Relaxed structures from a DFT study of these cases:
- bulk wurtzite Al0.67Sc0.33N; ordered alloy with zigzag chains of the rarer cation, stress-free
- bulk bcc Mo; stress-free
- a shorted capacitor of wurtzite Al0.67Sc0.33N (0001) between Mo(110) electrodes; 8 cation planes thick, ordered alloy with zigzag chains of the rarer cation, bcc Mo strained to fit the film, single domain

They can include metastable forms, forms that only their symmetry keeps from distorting, and reference structures, such as a clean host or a free molecule. Many lattices were held, and may come from another functional. Learned potentials proposed many of the starting structures, and made any amorphous part.

A periodic stack of film and electrode (42 Al, 60 Mo, 72 N, 21 Sc and 9 Y atoms), relaxed in r2SCAN+rVV10 with its third lattice vector free:
204
Lattice="5.6364 0 0 -2.8182 14.7152 0 0.3378 5.4158 32.2314" pbc="T T T"
N 2.86 1.814 1.781
N 0.003 3.11 1.805
N 2.856 7.977 1.837
N 2.985 11.654 1.787
N 0.139 12.87 1.771
N 0.045 6.641 1.861
N 2.587 4.879 2.048
N -0.149 9.782 2.021
N 2.625 14.741 2.029
Sc 1.96 9.822 2.283
Sc -0.896 14.679 2.26
Sc 4.673 4.897 2.378
Al -0.986 8.108 2.432
Al -0.912 11.472 2.448
Al 1.886 13.036 2.433
Al 4.616 1.681 2.46
Al 1.786 3.207 2.452
Al 1.811 6.565 2.478
N 4.55 1.779 4.32
N 1.721 3.085 4.316
N 1.754 6.672 4.346
N -1.057 8.013 4.312
N -1.027 11.579 4.313
N 1.786 12.916 4.303
N 2.025 9.805 4.449
N -0.808 14.688 4.432
N 4.79 4.89 4.514
Sc -0.061 9.787 4.811
Sc 2.743 14.711 4.807
Al 2.777 1.648 4.924
Al -0.045 3.209 4.944
Sc 2.696 4.876 4.85
Al -0.031 6.571 4.935
Al 2.804 8.127 4.922
Al 2.825 11.471 4.921
Al 0.003 13.029 4.918
N 2.859 1.753 6.801
N 0.043 3.109 6.813
N 0.046 6.672 6.808
N 2.871 8.029 6.805
N 2.882 11.574 6.801
N 0.063 12.93 6.795
N 2.629 4.885 6.984
N -0.16 9.798 6.968
N 2.65 14.704 6.958
Sc 4.718 4.893 7.339
Al 4.646 1.655 7.41
Al 1.825 3.204 7.419
Al 1.83 6.573 7.405
Al -0.98 8.127 7.408
Sc 1.912 9.803 7.36
Al -0.97 11.474 7.401
Al 1.844 13.03 7.402
Sc -0.914 14.694 7.36
N 4.575 1.756 9.287
N 1.758 3.107 9.291
N 1.758 6.67 9.277
N -1.055 8.028 9.285
N -1.051 11.574 9.281
N 1.761 12.933 9.281
N 4.805 4.892 9.483
N 1.98 9.802 9.521
N -0.837 14.699 9.506
Sc 2.713 4.892 9.84
Al 2.8 1.67 9.912
Al -0.021 3.204 9.902
Al -0.017 6.577 9.901
Al 2.801 8.1 9.896
Sc -0.116 9.799 9.863
Al 2.806 11.498 9.897
Al -0.016 13.016 9.91
Sc 2.711 14.704 9.866
N 0.067 3.098 11.774
N 0.067 6.684 11.773
N 2.887 7.988 11.76
N 2.892 11.609 11.763
N 0.064 12.916 11.786
N 0.069 16.49 11.784
N 2.639 4.892 11.98
N -0.192 9.803 12.049
N 2.639 14.702 12.019
Sc 1.953 9.796 12.235
Sc 4.747 4.889 12.306
Sc -0.889 14.71 12.315
Al 1.837 3.21 12.406
Al 1.834 6.577 12.422
Al -0.999 8.085 12.409
Al -1 11.511 12.427
Al 1.832 13.006 12.427
Al 1.838 16.399 12.421
N 1.766 3.096 14.278
N 1.759 6.697 14.293
N 4.559 8.011 14.29
N 1.994 9.795 14.321
N -1.081 11.589 14.324
N 1.746 12.882 14.294
N 1.763 16.509 14.301
N 4.856 4.888 14.408
N -0.798 14.719 14.454
Sc -0.061 9.788 14.584
Sc 2.756 4.897 14.789
Sc 2.723 14.689 14.761
Al 5.641 3.228 14.923
Al -0.022 6.566 14.907
Al 2.769 8.159 14.918
Al 2.757 11.422 14.937
Al -0.019 13.034 14.921
Al -0.012 16.39 14.868
N 5.726 3.106 16.786
N 2.749 4.837 16.819
N -0.013 6.686 16.757
N 2.763 8.213 16.779
N 2.754 11.377 16.812
N 0.018 13.022 16.779
N 2.693 14.695 16.805
Y -0.939 14.776 17.494
Y 4.77 4.889 17.588
Y 1.845 6.515 17.836
Y 4.619 8.227 17.823
Y 1.763 9.765 17.831
Y -0.949 11.401 17.754
Y 1.815 16.338 17.827
Y 1.876 13.044 17.887
Y 1.894 3.275 17.967
N 0.784 4.897 19.385
N -0.145 9.827 19.356
Mo 4.871 5.775 20.635
Mo 3.896 10.553 20.646
Mo 0.054 15.554 20.639
Mo 0.176 8.222 20.74
Mo -0.894 13.109 20.669
Mo 2.967 15.571 20.712
Mo 2.123 5.72 20.794
Mo 2.883 8.126 20.801
Mo 1.089 10.738 20.778
Mo 0.954 17.907 20.777
Mo -1.896 18.031 20.788
Mo 2.018 13.104 20.853
Mo 2.95 4.51 22.946
Mo 5.751 4.499 22.939
Mo -0.802 9.419 22.938
Mo 2.03 9.406 22.946
Mo 0.103 11.853 22.924
Mo 2.956 11.866 22.943
Mo -1.739 14.324 22.926
Mo 1.047 14.306 22.913
Mo -0.839 16.745 22.941
Mo 1.969 16.752 22.919
Mo 1.051 6.948 22.975
Mo 3.944 6.964 22.95
Mo 2.022 5.745 25.145
Mo 1.996 13.084 25.141
Mo 0.11 15.549 25.135
Mo 2.909 15.535 25.141
Mo -1.795 18.002 25.143
Mo 4.816 5.743 25.194
Mo 0.166 8.189 25.198
Mo 2.976 8.197 25.185
Mo 1.086 10.642 25.179
Mo 3.926 10.647 25.178
Mo -0.814 13.094 25.151
Mo 1.052 17.997 25.172
Mo 3.841 14.316 27.306
Mo -0.901 16.776 27.319
Mo 1.117 6.96 27.429
Mo 3.91 6.955 27.407
Mo 2.086 9.436 27.441
Mo 4.907 9.4 27.438
Mo 0.194 11.876 27.413
Mo 3.012 11.866 27.383
Mo 1.028 14.311 27.359
Mo 1.936 16.761 27.419
Mo 0.075 19.19 27.396
Mo 2.921 19.217 27.373
Mo -0.235 15.742 29.43
Mo 4.758 5.829 29.489
Mo 4.167 10.605 29.548
Mo 2.136 13.032 29.508
Mo 2.004 5.561 29.627
Mo 0.352 8.092 29.604
Mo 2.998 8.212 29.645
Mo -0.811 13.264 29.646
Mo 1.017 17.982 29.568
Mo 1.087 10.709 29.66
Mo 2.603 15.345 29.737
Mo -1.999 17.969 29.695
N 4.725 7.275 31.318
N -0.604 17.052 31.285
N 1.855 8.439 31.47
N 2.003 12.072 31.505
N 2.196 18.357 31.456
N -0.72 13.411 31.702
N -0.599 10.347 31.784
N 2.291 5.383 31.946
N 2.431 15.253 31.927
Sc 5.865 5.492 32.087
Sc 2.939 10.272 32.107
Sc 0.321 15.181 32.066
Al 0.377 18.478 32.149
Al 3.013 7.067 32.158
Al 0.138 8.673 32.198
Al 0.259 11.962 32.227
Al 3.129 13.508 32.185
Al 3.233 16.916 32.176

A periodic stack of film and electrode (42 Al, 60 Mo, 72 N, 21 Sc and 9 Y atoms), relaxed in r2SCAN+rVV10 with its third lattice vector free:
204
Lattice="5.6364 0 0 -2.8182 14.7152 0 1.5556 -0.0171 32.0095" pbc="T T T"
N 2.907 1.75 1.624
N 0.087 3.144 1.616
N 2.924 11.554 1.595
N 0.109 12.935 1.601
N 0.001 6.62 1.709
N 2.813 8.062 1.717
N -0.16 9.752 1.928
N 2.661 4.932 2.009
N 5.501 0.011 2.076
Al 4.693 1.701 2.413
Al 1.862 3.232 2.396
Al -1.012 8.101 2.45
Al -0.942 11.469 2.353
Al 1.897 13.006 2.38
Sc -0.883 14.679 2.436
Sc 4.722 4.861 2.5
Al 1.798 6.583 2.456
Sc 1.898 9.835 2.482
N -1.076 11.591 4.231
N 1.745 12.883 4.247
N 4.544 1.827 4.269
N 1.723 3.098 4.262
N 1.709 6.7 4.314
N -1.103 8.007 4.307
N -0.819 14.7 4.54
N 4.781 4.9 4.613
N 1.962 9.805 4.599
Sc 5.506 -0.004 4.798
Al 2.783 1.69 4.943
Sc 2.672 4.898 4.883
Sc -0.14 9.803 4.892
Al -0.018 12.999 4.93
Al -0.032 3.21 4.976
Al -0.051 6.592 4.988
Al 2.767 8.112 4.979
Al 2.801 11.494 4.951
N 2.866 1.789 6.804
N 0.054 3.099 6.829
N 0.038 6.693 6.845
N 2.858 8.009 6.838
N 2.886 11.604 6.809
N 0.061 12.9 6.791
N 2.615 14.708 6.929
N 2.603 4.897 6.998
N -0.209 9.801 7
Sc -0.925 14.701 7.32
Al 4.641 1.659 7.445
Sc 4.705 4.891 7.362
Sc 1.897 9.814 7.353
Al 1.831 13.037 7.438
Al 1.823 3.212 7.471
Al 1.812 6.576 7.476
Al -1.006 8.124 7.477
Al -0.988 11.487 7.465
N 4.569 1.758 9.312
N 1.751 3.111 9.334
N 1.742 6.675 9.338
N -1.076 8.026 9.337
N -1.062 11.59 9.328
N 1.756 12.938 9.307
N -0.835 14.706 9.443
N 4.791 4.89 9.494
N 1.982 9.811 9.481
Al 2.789 1.655 9.948
Sc 2.705 4.895 9.905
Sc -0.104 9.804 9.893
Al 2.789 11.491 9.948
Al -0.024 13.044 9.947
Sc 2.73 14.708 9.894
Al -0.036 3.206 9.951
Al -0.041 6.574 9.958
Al 2.778 8.129 9.957
N 2.863 1.753 11.82
N 0.038 3.102 11.82
N 0.028 6.678 11.822
N 2.848 8.028 11.824
N 2.865 11.594 11.818
N 0.052 12.947 11.82
N 5.466 -0.004 12.003
N 2.616 4.896 12.029
N -0.188 9.801 12.009
Sc 1.901 -0.007 12.446
Sc 4.722 4.889 12.386
Sc 1.905 9.813 12.395
Al -0.988 11.494 12.446
Al 4.64 1.661 12.47
Al 1.815 3.194 12.455
Al 1.801 6.591 12.462
Al 4.626 8.118 12.46
Al 1.833 13.04 12.462
N 4.561 1.757 14.343
N 1.738 3.086 14.32
N 1.708 6.703 14.33
N 4.537 8.014 14.329
N -1.052 11.589 14.308
N 1.766 12.947 14.331
N 4.802 4.885 14.486
N 1.99 9.818 14.507
N 1.978 -0.007 14.571
Sc 2.691 4.899 14.823
Sc -0.107 9.792 14.872
Sc 5.528 -0.001 14.97
Al 2.79 1.683 15.005
Al 5.603 3.212 14.964
Al -0.068 6.571 14.975
Al 2.765 8.124 14.971
Al 2.813 11.495 14.95
Al -0.015 13.016 14.973
N 5.672 3.115 16.835
N 2.93 11.593 16.812
N 0.088 12.895 16.828
N 2.876 1.808 16.889
N 2.565 4.904 16.879
N -0.033 6.67 16.858
N 2.82 8.017 16.857
N -0.164 9.774 16.971
N 5.448 -0.002 17.109
Al 1.761 6.533 17.447
Sc 1.918 9.836 17.414
Al 4.659 1.692 17.538
Al 1.81 3.272 17.493
Sc 4.635 4.872 17.451
Al 4.603 8.159 17.506
Al -0.922 11.433 17.5
Al 1.868 13.004 17.496
Sc -0.873 14.685 17.467
Mo 2.37 14.683 19.81
Mo 3.289 2.418 20.04
Mo 0.498 2.526 20.017
Mo 1.513 4.931 20.008
Mo 2.447 7.394 20.046
Mo 0.416 9.826 20.019
Mo -0.379 7.259 20.096
Mo 3.322 9.821 20.141
Mo 1.357 12.252 20.085
Mo 4.191 12.303 20.105
Mo 4.275 4.871 20.232
Mo -0.463 14.689 20.206
Mo 1.379 1.217 22.22
Mo 4.269 1.239 22.196
Mo 1.435 8.577 22.248
Mo -0.457 11.021 22.248
Mo 2.349 11.01 22.242
Mo 0.496 13.49 22.245
Mo 3.248 13.484 22.231
Mo 2.362 3.656 22.251
Mo 5.223 3.672 22.262
Mo 0.556 6.129 22.265
Mo 3.32 6.136 22.292
Mo 4.278 8.57 22.26
Mo 2.351 0 24.419
Mo 5.167 -0.012 24.459
Mo 6.113 2.448 24.493
Mo 3.31 2.451 24.46
Mo 1.445 4.901 24.514
Mo 4.27 4.905 24.475
Mo 2.404 7.349 24.513
Mo 5.218 7.35 24.525
Mo 0.51 9.788 24.47
Mo 3.307 9.789 24.487
Mo 1.402 12.235 24.459
Mo 4.242 12.25 24.453
Mo 3.287 13.497 26.601
Mo 1.396 1.219 26.696
Mo 4.188 1.208 26.685
Mo 2.388 3.69 26.705
Mo 5.198 3.659 26.733
Mo 0.529 6.132 26.719
Mo 3.354 6.126 26.739
Mo -0.482 11.015 26.661
Mo 2.367 11.003 26.679
Mo 0.478 13.496 26.652
Mo 1.49 8.577 26.8
Mo 4.298 8.601 26.752
Mo 4.256 12.227 28.728
Mo 1.444 12.288 28.738
Mo 5.099 -0.008 28.891
Mo 3.267 2.442 28.934
Mo 6.092 2.405 28.87
Mo 1.434 4.873 28.943
Mo 2.557 7.257 28.949
Mo 4.321 4.887 28.991
Mo 5.335 7.404 28.999
Mo 0.536 9.945 29.005
Mo -0.633 14.657 28.969
Mo 3.246 9.748 29.209
N 4.684 1.55 30.354
N 1.749 3.249 30.37
N 1.286 6.541 30.439
N 4.562 11.01 30.367
N 4.044 8.014 30.494
N 1.964 13.221 30.535
N 1.589 9.882 30.74
N 4.294 4.789 30.956
N -0.907 14.67 30.99
Y -0.04 12.819 31.539
Y 5.489 3.195 31.739
Y 2.738 11.461 31.738
Y 2.75 1.734 31.781
Y 5.541 0.016 31.913
Y 2.378 4.963 31.861
Y 5.212 6.499 31.939
Y 2.364 8.149 31.926
Y 5.277 9.602 31.931
